{"formula": "tetragonal Ba3AgZn2", "sg": "P4/mmm, #123", "xc": "r2SCAN", "formation energy per atom [eV/atom]": -0.2}